r2SCAN + SOC predicts that CaPb2SnCl8 (space group P2/m) has a valence spin splitting of 0.00 meV, a valence spin splitting coefficient α of 0.00 eV Å, a conduction spin splitting of 0.00 meV and a conduction spin splitting coefficient α of 0.00 eV Å.
r2SCAN + SOC predicts that Ca2BN2Cl (space group R-3m) has a valence spin splitting of 0.00 meV, a valence spin splitting coefficient α of 0.00 eV Å, a conduction spin splitting of 0.00 meV and a conduction spin splitting coefficient α of 0.00 eV Å.
r2SCAN + SOC gives NaLiLa2Ti4O12 (space group P1) a valence spin splitting of 0.00 meV and a conduction spin splitting of 0.00 meV.
r2SCAN + SOC gives SrLaAuTe2S (space group Cmcm) a valence spin splitting of 0.00 meV, a valence spin splitting coefficient α of 0.00 eV Å, a conduction spin splitting of 0.00 meV and a conduction spin splitting coefficient α of 0.00 eV Å.
r2SCAN + SOC gives RbNbS3 (space group Cmc2_1) a valence spin splitting of 0.00 meV and a conduction spin splitting of 0.00 meV.
r2SCAN + SOC predicts that AgBi3Se5 (space group C2/m) has a valence spin splitting of 0.00 meV, a valence spin splitting coefficient α of 0.00 eV Å, a conduction spin splitting of 0.00 meV and a conduction spin splitting coefficient α of 0.00 eV Å.
r2SCAN + SOC gives Y2AgP2O (space group C2/m) a valence spin splitting of 0.00 meV, a valence spin splitting coefficient α of 0.00 eV Å, a conduction spin splitting of 0.00 meV and a conduction spin splitting coefficient α of 0.00 eV Å.
r2SCAN + SOC gives KNa4Br5 (space group C2/m) a valence spin splitting of 0.00 meV, a valence spin splitting coefficient α of 0.00 eV Å, a conduction spin splitting of 0.00 meV and a conduction spin splitting coefficient α of 0.00 eV Å.